tetragonal Co2YSi2 [I4/mmm, No. 139], r2SCAN structure
functional: r2SCAN + Boltzmann transport with a constant mean free path
remark: this method missed its lab check
effective carrier density derived from the magnitude of the averaged Hall coefficient at 295 K: 5.33 ×10²² cm⁻³
μH/λ at 295 K (mean free path λ in nm): 0.784 cm2/V·s

reaction MoCp2* → Mo(cyclo[CCHCHCHCH])(Cp)* + H* on Si-terminated Mo3Si(110)
functional: optB88-vdW//rev-vdW-DF2
remark: the same calculation in rev-vdW-DF2 missed its lab check
ETS − EIS, with the adsorbed reactant as initial state: 0.37 eV

zinc-blende indium(III) phosphide, Zr_In, charge +1, no free-carrier scattering, 1e20 defects/cm³
functional: HSE06 (partly with r2SCAN force constants) + T-matrix and Boltzmann transport
remark: the same calculation in r2SCAN missed its lab check on dopants that give free carriers; the defect's scattering is probably a little low
kL (T = 300 K, boundary scattering length 20 nm): 4.25 W/mK
kL (T = 300 K, boundary scattering length 100 nm): 9.98 W/mK
kL (T = 300 K, boundary scattering length 1000 nm): 20.5 W/mK

baddeleyite (zirconium dioxide), N_i, charge -2, spin 1/2, about C1 symmetry, nucleus: O with 3 Zr at 2.04 to 2.15 Å, 2.51 Å from the atom with the most spin
functional: HSE06 hybrid DFT
remark: this charge is never the stable one; the sign means little, as η is near 1
eQV_zz/h at the ¹⁷O nucleus: -1.06 MHz
η_EFG: 0.99

conversion of the ring species cyclo[CH(O)CHCH2CHCHCH]* to cyclo[CH(O)CHCHCHCHCH]* with release of H* onto Ir(111)
functional: optB88-vdW//rev-vdW-DF2
remark: not checked against measurements
ΔrE for separately adsorbed species: -0.23 eV

homogeneous gas-phase protolytic reaction between ZnCl2 and HI producing ZnClI and HCl
functional: ωB97X-D3(BJ)
d(Zn–I) of the new bond in the first product: 2.39 angstrom
Mayer bond order of the new Zn-I bond in the first product: 1.20
Hirshfeld stockholder charge on the first product's zinc atom: 0.49 e
newly formed H–Cl bond distance in product 2: 1.28 angstrom
Mayer's bond order for the new hydrogen-chlorine bond in the second-listed product: 0.99

step in which adsorbed N(CH3)2 and adsorbed NH3 react to give adsorbed HN(CH3)2 and adsorbed NH2 on N/Ti-terminated TiN(100)
functional: r2SCAN+rVV10//rev-vdW-DF2
remark: the same calculation in rev-vdW-DF2 missed its lab check; a lower minimum lies just before the saddle; the top lies below the separated reactants or products
activation energy relative to the separately adsorbed reactants: -0.15 eV

polar orthorhombic (Pca21) ZrO2 with Sn on 12.5% of the cation sites, stress-free, one quasi-random Zr28Sn4O64 cell
functional: HSE06 hybrid DFT
remark: not checked against measurements
Hill bulk modulus, BH: 150 GPa
isotropic aggregate shear modulus, (GV + GR)/2: 93 GPa

gas-phase reaction Ru(allyl)2(cod) + H2 → Ru(allyl)H(cod) + propene, cod: 1,5-cyclooctadiene
functional: CCSD(T)//PBE0-D3(BJ)
remark: not checked against measurements; oxidative addition wasn't searched
ΔH‡ (298 K), one step, relative to separated reactants: 118.4 kJ/mol

gas-phase reaction AlH2Et → AlH3 + C2H4
functional: CCSD(T)//PBE0-D3(BJ)
remark: not checked against measurements
reaction enthalpy ΔHr at T = 298 K: 114.4 kJ/mol

amorphous SiO2 with 4.1 OH per nm², MoOCl4 adsorbed on a full inhibitor layer of butylphosphonic acid (bound by BuPO3H2 + OH* → PC4H10O3* + H2O; 3.4 per nm²), 1.45 nm² cell, gas at 10 Pa
functional: transition-state theory on HSE06-D3(BJ)//r2SCAN+rVV10
remark: not checked against measurements; one patch of a glass that a learned potential made; the slab has a lower form; with estimated vibrations
lg θeq for molecular adsorption at 400 °C, with no reactions considered: -7.2

gas-phase reaction WOCl4(PMe3) → WOCl4 + PMe3
functional: ωB97M-V//PBE0-D3(BJ)
remark: this method missed its lab check
ΔH_diss(298 K) of the bond: 99.3 kJ/mol
ΔG_rxn at 298 K and 1 bar: 51 kJ/mol
ΔG_rxn at 500 K and 1 bar: 17 kJ/mol
ΔG_rxn at 700 K and 1 bar: -17 kJ/mol

bilayer-stepped 4H-SiC(0001), otherwise H-saturated, reaction C2H4(g) → C2H4* (addition to dangling bonds; one C atom bonds to each site) at two neighbouring atoms of a step's edge (bare C and bare C), 2.62 nm² cell
functional: HSE06-D3(BJ)//r2SCAN+rVV10
remark: r2SCAN+rVV10 missed its lab check on barriers; a spin crossing wasn't calculated; a structure isn't fully relaxed; its electronic state is in doubt
Ea from the adsorbed state: 0.31 eV
transition-state energy relative to the separated reactants: 0.00 eV
reverse barrier: 3.48 eV
effective energy barrier (largest climb from any state to any later state on the path): 0.31 eV

gaseous C4H6F (SMILES F[C]1CCC1)
functional: ωB97M-V//ωB97X-D3(BJ)
remark: not checked against measurements
adiabatic ionization energy: 6.98 eV

gaseous Ge(NH2)3, name: triamidogermanium
functional: ωB97X-D3(BJ)
q_Hirshfeld(Ge): 0.35 e
charge on each amido ligand (Hirshfeld): -0.12 e
Hirshfeld Nα − Nβ for the Ge atom: 0.59
Hirshfeld spin population on each NH2 ligand: 0.14

substitutional As on one Si site 1.5 Å below the Si-terminated IrSi(011) surface, axes b < a < c
functional: RPBE on rescaled rev-vdW-DF2 geometries
remark: the same calculation in rev-vdW-DF2 missed its lab check on pure metals
energy change on replacing one silicon atom with arsenic drawn from gaseous AsH3 less 3/2 H2, the removed atom going to solid silicon: 0.59 eV

monoclinic Al3YN4 [Cm, No. 8], P_Al, an ordered alloy, on the 2a site with 4 N neighbours at a mean 1.96 Å, with the pure elements as reservoirs
functional: rev-vdW-DF2 with HSE06 band edges
remark: not checked against measurements
formation energy with the Fermi level at midgap: 2.27 eV
q minimizing the formation energy E_f(q) at EF = Eg/2 above the VBM: 2 e

the reaction Mo(C6H6)2* → Mo(cyclo[CCHCHCHCHCH])(C6H6)* + H* on Mo(110) precovered with 9.1 NH per nm², 1.75 nm² cell
functional: optB88-vdW//rev-vdW-DF2
remark: the same calculation in rev-vdW-DF2 missed its lab check on clean surfaces' barriers; the barrier may be too high, as the path starts above the reactants' lowest state; the layer rearranges into a higher form than its reference, and a lower one may exist; any barrier to entering the layer is left out
Ea,app (from the gas-phase reactant): -0.35 eV

clean RuAl(110), surface Ru atom (bonded to 6 Al and 4 Ru, and to N of the adsorbate; 0.1 Å above the adsorbate-free surface's top heavy atom) beside reacted NO (split into N (on Al and Ru) and O (on Al and Ru)), coverage 1.00 per nm²
functional: r2SCAN ΔSCF on r2SCAN+rVV10 geometries
remark: its lab check passed, but had no case like this; its calibration, in a metal, may not carry over; other products may be lower
Ru 3d5/2 binding energy (referenced to the Fermi level, calibrated to one measured line): 279.50 eV

the reaction SiH3OC(CH3)(CHC(CH3)(O))* → acac* + SiH3* on Ru(0001), acac: acetylacetonate
functional: harmonic transition-state theory on optB88-vdW//rev-vdW-DF2
remark: the same calculation in rev-vdW-DF2 missed its lab check on barriers; it probably has a faster way to split; only an estimate, as no saddle converged; a reactant or product has no intact minimum
log10 of the backward rate constant in site⁻¹ s⁻¹ at 300 °C and unit coverages: 4.9

Ti on Ta's site in amorphous Ta75Si25, mean over sites
functional: r2SCAN meta-GGA
remark: a learned potential made the glass
q_Bader(Ti): 1.09 e
Ti Bader volume: 10.5 Å^3
magnetic moment of Ti: 0.0 μB
distance between Ti and the closest atom: 2.48 angstrom

ionizing electron–Rh(CO)(NH3) collision producing Rh(NH3) + CO⁺ + 2e in the gas phase
functional: CCSD(T)//ωB97X-D3(BJ)
remark: not checked against measurements; spin-contaminated
thermodynamic threshold (T = 0 K): 16.74 eV

cubic elemental silver [Fm-3m, No. 225], Ta_Ag
functional: DFT (PBEsol)
remark: this method missed its lab check
one third of the trace of the isotropic elastic dipole tensor, Tr(P)/3 (positive if the defect expands the lattice): 0.7 eV

the aqueous cleavage of the Si-H bond of Si(SiH3)3-H (a cluster model of silicon) by F⁻, 3 further explicit waters, etchant at 1 mol/L, direct path with no adduct
functional: ωB97M-V/C-PCM//B3LYP-D4
remark: this method missed its lab check; the change with temperature is unreliable
log10 of the Eyring rate constant per bond (s⁻¹) at 80 °C and 1 M etchant: -9.4